When the gas-phase protolysis Ta(CH3)3(NH2)Cl + NH3 → Ta(CH3)3(NH2)2 + HCl is calculated with ωB97M-V//ωB97X-D3(BJ) (remark: this method missed its lab check on transition metals' reaction enthalpies), the enthalpy change from reactants to products at 298 K is 86.0 kJ/mol, the reaction free energy ΔG at 100 °C and 1 bar is 93.7 kJ/mol, the reaction free energy ΔG at 200 °C and 1 bar is 95.3 kJ/mol, the reaction free energy ΔG at 300 °C and 1 bar is 96.5 kJ/mol and the reaction free energy ΔG at 400 °C and 1 bar is 97.6 kJ/mol.
When Li diffusing by the vacancy mechanism in columbium carbide (NbC) in Fm-3m, #225 (substituting for Nb, as a complex with a vacant Nb site) is calculated with PBEsol on r2SCAN geometries (remark: not checked against measurements; the ideal crystal is unstable in this method; activation energies built on it missed their lab check), the 3D migration barrier is 4.58 eV and the highest saddle-point energy for solute jumps, relative to the most stable solute–vacancy pair is 1.88 eV.
We ran r2SCAN + transition-state theory on interstitial H in non-crystalline In-Ga oxide of metal ratio In:Ga = 2:1 (model 3 (180 atoms/cell)) (remark: a learned potential made the glass; the activation energy is too high, to judge by measurements) and found that its log10(D [cm²/s]) (q = +1, T = 100 °C) is -17.9, its log10(D [cm²/s]) (q = +1, T = 200 °C) is -14.4, its log10(D [cm²/s]) (q = +1, T = 300 °C) is -12.2 and its log10(D [cm²/s]) (q = +1, T = 400 °C) is -10.5.
When a Ga vacancy near the SiO2/GaN interface, polar faces (GaN (0001) Ga-face against SiO2, interface 1, 6.0 Å into GaN, site bonded to 4 N) is calculated with TASK (remark: one site in one model; the defect moves or rebonds away from this site; not converged with the cell's size; an unsure charge correction; the same calculation in HSE06 missed its lab check), the effective correlation energy U (negative for negative-U behavior), charge state +3 is 1.05 eV and the effective correlation energy U (negative for negative-U behavior), charge state +2 is -0.23 eV.
When the point defect Tc_In in bixbyite diindium trioxide in Ia-3, #206 (In site with O coordination number 6 and average bond distance 2.18 Å, supercell moment 2 μB for charge +2, 3 μB for charge +1, metastable atomic arrangement for charge +2) is calculated with HSE06 (remark: the host also self-traps holes; such energies were too low in their lab check), the vertical photoionization energy for hole emission from charge state +2 is 1.82 eV.
When Hf0.5Zr0.5O2 in the monoclinic P21/c phase, Ta substituting on 12.5% of cation sites and N on 6.25% of anion sites (fully relaxed, single Hf14Zr14Ta4O60N4 SQS) is calculated with r²SCAN (remark: not checked against measurements), the average high-frequency dielectric constant ε∞ is 5.03.
We ran r²SCAN on the (C_Si + F_O) complex in α-quartz silicon(IV) oxide in P3221, #154 (spin-polarized, total moment 0 μB at charge state +1 and 1 μB at charge state 0, not the lowest-energy structure but a metastable one at charge state +1) (remark: it has rearranged away from the named sites; this method missed its lab check) and found that its E(0/1+) - E_VBM is 4.05 eV and its E_CBM - E(0/1+) is 2.56 eV.
We ran HSE06 on r2SCAN geometries on a Ga atom (bonded to 4 O; 3.91 Å from the defect) at an O vacancy with one H 2.1 Å away (charge -1; as H on metal; the missing O was bonded to 1 Ga and 3 Zn; the metals nearest to the vacant site are Ga at 1.5 Å, Zn at 1.7 Å, Zn at 1.8 Å, Zn at 2.0 Å and Zn at 3.3 Å) in a-In–Ga–Zn–O with cation ratio In:Ga:Zn = 1:1:2 (remark: such values missed their lab check; a learned potential made the glass; it may ionize in a larger cell; metals trap two of the electrons, and in HSE06 such forms are almost never as stable as charge +1) and found that its ⁷¹Ga quadrupolar coupling constant C_Q is 15.4 MHz.
We ran transition-state theory on PBEsol with r2SCAN+rVV10's prefactor on isolated Ag(ads) at step B (triangular microfacet) of Zn(0001) (remark: the same calculation in r2SCAN+rVV10 missed its lab check on barriers) and found that its downhill hop rate across the step edge, per path, 25 °C is 5.3e+10 s⁻¹.
We ran HSE06 on the point defect W_i in MgZn3Se4 in P-43m, #215 (ordered phase of the alloy) and found that its closest tungsten–selenium distance, charge state +3 is 2.69 angstrom, its closest tungsten–zinc distance, charge state +2 is 2.62 angstrom, its closest tungsten–zinc distance, charge state +1 is 2.61 angstrom and its closest tungsten–zinc distance, charge state 0 is 2.51 angstrom.
When a Zn atom (with a share of the trapped electrons; neighbours O at 1.93, 2.06 and 2.09 Å; nearest metal Ga at 2.47 Å; 1.67 Å from the defect) at an O vacancy holding one H (charge -1; as H on metal; the missing O was bonded to 1 Ga and 3 Zn; nearest metals Zn at 1.7 Å, Ga at 1.8 Å, Zn at 2.1 Å, Zn at 2.1 Å and Ga at 3.4 Å) in a-In–Ga–Zn–O with cation ratio In:Ga:Zn = 1:3:6 is calculated with HSE06 on r2SCAN geometries (remark: such values missed their lab check; a learned potential made the glass; it may ionize in a larger cell; metals trap two of the electrons, and in HSE06 such forms are almost never as stable as charge +1), the ⁶⁷Zn quadrupole coupling C_Q (eQV_zz/h) is 15.7 MHz and the EFG tensor asymmetry is 0.19.
We ran harmonic transition-state theory on r2SCAN+rVV10//rev-vdW-DF2 on the reaction Si3H8* → SiH3SiH2* + SiH3* on Si-terminated IrSi(011) (axes b < a < c) precovered with 4.4 PF3 per nm² (slab cell with a surface area of 1.57 nm²) (remark: the same calculation in rev-vdW-DF2 missed its lab check on clean surfaces' barriers; the surface itself rearranges; a bond is so stretched that an adsorbate may be little more than its pieces; an adsorbed state may be short-lived; further bonds break past the saddle) and found that its log10(k_rev/s⁻¹) at 300 °C, per site at unit coverages is -10.9.
When Ni3Sn4 in C2/m, #12 (Ni3Sn4-type structure, axes b < c < a, β = 105°, in shear on (001) along [010], other stresses relaxed) is calculated with PBEsol, the shear component of the Cauchy stress at an imposed shear strain of 1.4% is 0.93 GPa, the shear component of the Cauchy stress at an imposed shear strain of 3.5% is 2.33 GPa, the shear component of the Cauchy stress at an imposed shear strain of 7% is 4.53 GPa, the shear component of the Cauchy stress at an imposed shear strain of 10.5% is 6.55 GPa, the shear component of the Cauchy stress at an imposed shear strain of 14% is 8.26 GPa and the shear component of the Cauchy stress at an imposed shear strain of 17.5% is 9.39 GPa.
We ran LAK on r2SCAN geometries on an O atom (bonded to 2 Ga at 1.84 Å) in a-In–Ga–Zn–O with cation ratio In:Ga:Zn = 2:3:1 (defect-free, melt-quenched sample 7) (remark: such values missed their lab check; a learned potential made the glass) and found that its NQCC C_Q for ¹⁷O is 4.75 MHz.
We ran RPBE//r2SCAN+rVV10 on the ligand transfer O* + NbCl5 → O-NbCl4* + Cl*, which hands Cl to a top Sn atom (originally bonded to 5 O) on clean (110) facet of rutile-structured SnO2 (1.29 nm² slab cell) (remark: not checked against measurements; sensitive to the slab's thickness) and found that its reaction energy from the separated reactants to the product is -1.07 eV.
When the transition state of the gas-phase oxidative addition Rh(EtCp)(CO) + HF → RhH(EtCp)F(CO) (singlet-state reaction) is calculated with ωB97X-D3(BJ), the imaginary frequency magnitude is 1113 1/cm and the total Hirshfeld charge of the reactant 1 fragment is 0.25 e.